First-principles data

Q: What does optB88-vdW give for neutral Ni on the Bi site (NiBi) in Bi₂NiO₈Pt (P2/m, monoclinic) (pure-element reservoirs, 24-atom supercell) (remark: doubtful: it includes the strain energy of another functional's geometry)?
A: The formation enthalpy is 1.43 eV.

Task: estimate the v2-sregTM result for a (100) film of Hf4Fe (about 12 Å thick).
Answer: WF 3.72 eV

Task: estimate the MS-B86bl result for a (100)-oriented InPd₂Y₂ surface (P4/mbm, tetragonal) (11.5 Å thick film) (remark: doubtful).
Answer: DOS within ~0.2 eV of E_F 0.591 states/eV per atom

Q: What does MACE-MPA-0 (machine-learned potential) give for substitutional La on the Sr site (LaSr) (next to 2 Mg and 5 Zn) in ordered SrMg₀.₂₅Zn₀.₇₅ (Pmm2, orthorhombic) (1/16 substitution) (remark: doubtful: it relaxed to a cell whose proportions differ from the given one's by over 8%)?
A: The substitution energy is -0.02 eV.

Task: estimate the HISS result for Nb₆Ni₇ μ phase.
Answer: DOS within ~0.4 eV of E_F 0.794 states/eV per atom

Task: estimate the PET-OMat-S (machine-learned potential) result for CaGa₄NiPd₂ (R3̄m, rhombohedral).
Answer: c44 21.26 GPa, Poisson's ratio (Voigt–Reuss–Hill average) 0.376, isotropic aggregate V_P 3.826 km/s, transverse wave speed c_T in a polycrystalline solid 1.708 km/s and Debye temperature derived from elastic moduli 221.1 K

Task: estimate the rVV10 result for a two-dimensional crystal of boron monoselenide (BSe) (Fmm2, orthorhombic) (1-layer slab).
Answer: energy of cleavage 0.34 J m-2

Task: estimate the sX-LDA result for a (001)-oriented surface of barium tellurate (BaTeO₄) (P2₁/c, monoclinic) (13.5 Å thick film).
Answer: calculated minimum vertical band gap 4.096 eV